{"formula": "chalcopyrite CuBS2", "case": "under uniaxial strain of +1% in the [110] direction", "xc": "r2SCAN", "strain energy [meV per atom]": 0.792, "σ (uniaxial, tension positive) [GPa]": 1.794}
{"formula": "chalcopyrite AgTlSe2", "case": "biaxially strained by -1.5% in the (100) plane", "xc": "HSE06", "strain energy [meV per atom]": 1.636, "mean in-plane stress σ_∥ (positive = tensile) [GPa]": -0.608}
{"formula": "BiIn3S2Te4", "sg": "R3m", "xc": "HISS", "calculated smallest direct gap [eV]": 0.763}
{"formula": "Mo4W5", "sg": "P-3m1", "case": "[1-100]–[0001] shear strain: +4.5%", "xc": "optB88-vdW", "remark": "doubtful", "strain energy [meV per atom]": 14.92}
{"formula": "HfAuNiZn", "sg": "F-43m", "xc": "HSE06", "bulk modulus [GPa]": 150}
{"formula": "NbCo2Cu", "sg": "Fm-3m", "case": "biaxially strained by -1.5% in the (001) plane", "xc": "r2SCAN", "average volume per atom [Å³ per atom]": 12.1}
{"formula": "LiY2RuO6", "sg": "P21/c", "xc": "r2SCAN", "remark": "not the ground state; doubtful", "electron effective mass [m_0]": 1.92}
{"formula": "MgCd4S2Se3", "sg": "R3m", "case": "under uniaxial strain of -4.5% in the [0001] direction", "xc": "HSE06", "average volume per atom [Å³ per atom]": 26.5}
{"formula": "Cs2PbF6", "sg": "P-3m1", "xc": "LDA", "remark": "without LO-TO splitting", "highest phonon wavenumber at q = 0 (without LO–TO splitting) [cm⁻¹]": 507}
{"formula": "Ti3Pt3GeSi2", "sg": "Imm2", "xc": "PBEsol", "hole effective mass m_h* harmonically averaged over directions [m_0]": 0.719, "Voigt–Reuss–Hill shear modulus [GPa]": 70.54, "polycrystalline Young's modulus (Hill) [GPa]": 186.6, "ν_H": 0.323, "v_L (polycrystal) [km s⁻¹]": 5.351}
{"formula": "ScAlN2", "sg": "P3m1", "xc": "PBEsol on HSE06 bands+SOC", "isotropically averaged electron mobility μ_e at room temperature [cm²/Vs]": 54.24, "ab-plane electron mobility μ_e at room temperature [cm²/Vs]": 77.19, "300 K electron mobility along the crystallographic c-axis [cm²/Vs]": 8.360, "electron mobility (strain-plane average, 300 K) [cm²/Vs]": 42.77, "μ_n (300 K, normal to strain plane) [cm²/Vs]": 77.19}
{"formula": "AgCuV2O4", "sg": "P-6m2", "xc": "PBEsol", "average volume per atom [Å³ per atom]": 10.8}
{"formula": "zinc orthosilicate (Zn2SiO4)", "sg": "P-3m1", "xc": "PBEsol", "calculated smallest direct gap [eV]": 2.382, "lab value": "Zn2SiO4 (willemite, R-3): band gap = 5.4 eV"}
{"formula": "Sn6SSeTe4", "sg": "P3m1", "case": "on the lattice of Ge6SSeTe4", "xc": "HSE06", "calculated VBM–CBM gap [eV]": 0.00}
{"formula": "Cd2MnS3", "sg": "P63mc", "xc": "SCAN+rVV10", "remark": "not the ground state", "magnetization M [μB per atom]": 0.83}
{"formula": "MoCu3", "sg": "Pmm2", "xc": "PET-OMAD-S (machine-learned potential)", "E_form [eV atom⁻¹]": 0.25}